Computed values

According to scalar-relativistic r2SCAN, an isolated pair of neutral Ne and Cr atoms (lowest electronic state found, classical scattering by the repulsive part of the potential, Cr striking Ne at rest, by laboratory energy) (remark: not checked against measurements) has a nuclear stopping cross section (at 358 eV) of 373 eV Å², a nuclear stopping cross section (at 1073 eV) of 592 eV Å², a nuclear stopping cross section (at 3577 eV) of 944 eV Å² and a nuclear stopping cross section (at 10730 eV) of 1250 eV Å². According to r²SCAN, the fcc Rh(001)/O (15.6 atoms/nm²)/fcc Rh(001) interface (bottom layer named first, in-plane close-packed directions parallel) (remark: this method missed its lab check; an idealized interface) has a work of separation (at the weakest cut) of 1.75 J/m². At the HSE06 level, polar orthorhombic (Pca21) Hf0.5Zr0.5O2 with Te on 3.12% of the cation sites (stress-free, one quasi-random Zr16Hf15TeO64 cell) (remark: not checked against measurements) shows a mean optical permittivity of 4.62. At the ωB97M-V//ωB97X-D3(BJ) level, the gas-phase reaction e + GaFCl2 → GaFCl + Cl⁺ + 2e (remark: not checked against measurements) shows a thermochemical threshold energy at 0 K of 17.09 eV. According to HISS, a regular Zn-O bond near the interface of amorphous Al2O3 on amorphous InGaZn4O7 (0.2 Å into the amorphous Al2O3 from interface 1, total charge 0, reaction: Zn-O + H2O → Zn-OH + H-O) (remark: one path at one site in one model; not checked against measurements) has an energy of the initial state relative to the neutral site alone and H2O in the gas of 0.67 eV, an energy of the transition state relative to the neutral site alone and H2O in the gas of 2.07 eV and an energy of the final state relative to the neutral site alone and H2O in the gas of 0.81 eV. At the optB88-vdW//r2SCAN+rVV10 level, the reaction [C4H9S]* + HfCl4 → Cl* + [C4H9S]HfCl3 at a full inhibitor layer of butanethiol (bound by BuSH → C4H9S* + H*; 0.7 per nm²) on dehydrated amorphous SiO2 with 1.4 free OH groups per nm² and strained, exposed Si atoms (in-plane cell area 1.45 nm²) (remark: not checked against measurements; one patch of a glass that a learned potential made; the slab has a lower form) shows a transition-state energy (relative to the separated reactants) of 0.49 eV, an activation barrier (from the adsorbed state) of 1.54 eV, a reaction energy (from the separated reactants to the adsorbed products) of -0.11 eV and a reaction energy (from the separated reactants to the separated products) of 0.83 eV. At the ωB97X-D3(BJ) level, the gas-phase oxidative addition of H2O to RhH(CO)3 to form RhH2(OH)(CO)3 shows a Hirshfeld charge on the Rh in the first reactant of 0.07 e, a O-H distance (reacting bond in the second reactant) of 0.96 Å, a O-H Mayer bond order (reacting bond in the second reactant) of 1.00 and a Hirshfeld charge on the O in the second reactant of -0.33 e. At the r2SCAN with half a core hole level, an O atom (of a hydroxyl; neighbours In at 2.18 Å (which has 6 O), In at 2.19 Å (6 O), In at 2.27 Å (5 O); H at 0.984 Å; 0.98 Å from the defect) at interstitial H (charge +1; as a hydroxyl; nearest metals In at 2.3 Å, In at 2.5 Å, In at 2.6 Å, Ga at 2.6 Å and In at 3.2 Å) in amorphous phase of In-Ga-Zn-O with 5:1:3 cation stoichiometry (broadening of 1 eV, energy axis shifted so the ZnO peak matches experiment) (remark: not checked against measurements; a learned potential made the glass) shows a peak cross-section of the O K-edge absorption (1st of 2 peaks) of 1.04 Mb and a peak cross-section of the O K-edge absorption (2nd of 2 peaks) of 1.15 Mb. At the r2SCAN+rVV10 level, a vacuum-separated HfO2 (001) slab containing 12 cation planes and constructed from the non-centrosymmetric orthorhombic structure (space group Pca2_1) (polar axis ∥ c, adsorbate-free, P+ and P− faces refer to the as-cut slab) (remark: not checked against measurements; the film left that phase as it relaxed, and what it became depends on the search; the phase may yet survive in DFT; a lower form may have been missed) shows an effective coordination number in cation layer 7 (counted from the polarization's positive face) of 6.7, an effective coordination number in cation layer 8 (counted from the polarization's positive face) of 6.7, an effective coordination number in cation layer 9 (counted from the polarization's positive face) of 6.6, an effective coordination number in cation layer 10 (counted from the polarization's positive face) of 6.4, an effective coordination number in cation layer 11 (counted from the polarization's positive face) of 5.9 and an effective coordination number in cation layer 12 (counted from the polarization's positive face) of 4.7. At the ωB97M-V//ωB97X-D3(BJ) level, gaseous MnOBr (name: bromooxomanganese) shows a O 2p share of the extra electron's orbital in the relaxed anion of 82 %, a Mn 3d share of the extra electron's orbital in the relaxed anion of 10 %, a share of the extra electron's orbital in the relaxed anion that lies outside the free atoms' occupied shells of 7 % and a root-mean-square radius of the extra electron's orbital in the relaxed anion of 1.4 Å. At the CCSD(T)//ωB97X-D3(BJ) level, the reaction C2F5CN(g) + e⁻ → CF3CFCN⁺(g) + F(g) + 2e⁻ (parent molecule: pentafluoropropionitrile) shows a thermochemical threshold energy at 0 K of 14.82 eV. At the scalar-relativistic CCSD(T) level, an isolated neutral Ti–Kr atom pair (lowest electronic state found, relative to the separated-atom limit) (remark: not checked against measurements) shows an interaction energy (2.6 Å apart) of 0.610 eV, an interaction energy (2.8 Å apart) of 0.404 eV and an interaction energy (3 Å apart) of 0.269 eV. At the r2SCAN+rVV10 level, tetragonal (P42/nmc) Hf0.5Zr0.5O2 with Mg on 3.12% of the cation sites and compensating vacancies on 1.56% of the O sites (stress-free, one quasi-random Zr16Hf15MgO63 cell) (remark: not checked against measurements) shows a shortest edge of the pseudocubic cell of 5.064 Å, a middle edge of the pseudocubic cell of 5.065 Å and a longest edge of the pseudocubic cell of 5.172 Å. At the r²SCAN level, an O atom (bonded to 1 In and 2 Ga; 3.20 Å from the defect) at an O vacancy holding one H (charge +1; as H on metal; the missing O was bonded to 2 In and 1 Ga; nearest metals Ga at 1.8 Å, In at 2.1 Å, In at 2.2 Å, Ga at 3.1 Å and Ga at 3.2 Å) in amorphous phase of In-Ga-Zn-O with 1:3:2 cation stoichiometry (remark: not checked against measurements; a learned potential made the glass; without the cell's charged background, about 0.2 eV higher per unit of positive charge; with the core hole its sign may differ) shows an initial-state O 1s binding-energy shift (relative to its element's mean in the defect-free film) of 0.50 eV and an initial-state O 1s binding-energy shift (relative to the same atom without the defect) of 0.11 eV. At the rev-vdW-DF2//r2SCAN+rVV10 level, the etch step *ReCl3 + *Cl → ReCl4(g) (the Re is an adatom, and takes Cl from the terrace) on Re(0001) with 1.0 Cl per nm² on its terrace (1.05 nm² cell) (remark: not checked against measurements; a higher saddle may lie on the way; the open-shell product is less sure) shows an overall barrier (largest rise from any state to a later one, desorption included) of 5.71 eV. At the r2SCAN + dilute-defect thermodynamics level, tetragonal Al3V (I4/mmm, No. 139) (D0_22 structure, 0.2 at.% excess Al) (remark: this method missed its lab check on diffusion in compounds; a lower path may exist; uses lower magnetic states in which it wasn't relaxed) shows an effective activation energy at 300 °C of diffusion by the divacancy, formation plus migration (in the basal plane) of 4.09 eV and an effective activation energy at 300 °C of diffusion by the V interstitial, formation plus migration (in the basal plane) of 7.82 eV.